DFT results

rev-vdW-DF2 run on 1,3-cyclohexadiene adsorbed on Rh(211), chd: 1,3-cyclohexadiene finished: shortest C-Rh distance (adsorbate C, surface Rh) = 2.15 Å, largest C-C bond length inside the adsorbate = 1.54 Å